Computed values

crystal, system, functional, remark, result
"amorphous SiO2 with a methylated surface, used as a model of SiOCH, having 2.8 Si-CH3 and 1.4 OH per square nanometer", "reaction O-[C4H12NSi]* + RuCp2 → O-Ru(C5H5)* + [C4H12NSi]C5H5 (RuCp2 = bis(cyclopentadienyl)ruthenium) at a full inhibitor layer of bis(dimethylamino)dimethylsilane (bound by SiMe2(NMe2)2 + H* → SiC4H12N* + C2H7N; 0.7 per nm²), supercell area 1.45 nm², p_gas = 10 Pa", transition-state theory on HSE06-D3(BJ)//r2SCAN+rVV10, not checked against measurements; a higher saddle may lie on the way; one patch of a glass that a learned potential made; the slab may have a lower form; with estimated vibrations, "log10 of the net rate per site in s⁻¹ at 150 °C, ignoring competing reactions -38.6; log10 of the net rate per site in s⁻¹ at 250 °C, ignoring competing reactions -31.3; log10 of the net rate per site in s⁻¹ at 350 °C, ignoring competing reactions -26.3"
amorphous Al2O3 with 7.2 F atoms/nm², "F atom (bonded to Al of the surface; one of 2 alike) of reacted NF3 (split into NO (with O from the slab, with no bond to the surface) and 3 × F (on Al)), adsorption density 0.90 nm⁻²", PBEsol ΔSCF on r2SCAN+rVV10 geometries, "its lab check passed, but had no case like this; one small patch, and a learned potential made the glass; the surface is metastable, as it has a lower form; other products may be lower; less sure, as electrons probably drifted into a level that the hole pulls down", BE(F 1s) relative to E_vac of the surface prior to adsorption (single-line experimental calibration) 691.79 eV